First-principles data

SiGe2N4 (space group P21/m) / HSE06 / calculated band gap Eg: 4.52 eV